PBE run on SnSi2CGe2 (Imm2) finished: lattice constant a = 3.837 Å, lattice constant b = 11.31 Å, lattice constant c = 5.419 Å, density = 4.693 g/cm³, mean distance to the nearest neighbour = 2.132 Å, shortest distance from C to its first shell of neighbours = 1.893 Å
GW (G0W0@PBE) run on Al1 B5 N6 (P-62m, No. 189), [1-100] axis strained uniaxially by +3% finished: theoretical smallest direct gap = 5.288 eV
PET-OMat-S (machine-learned potential) run on Fe1 Ir2 Ni1 (P-6m2, No. 187) finished: volume = 13 Å³ per atom
rev-vdW-DF2 run on MoSnSe4 (P2/m) finished: energy of formation = -0.3 eV per atom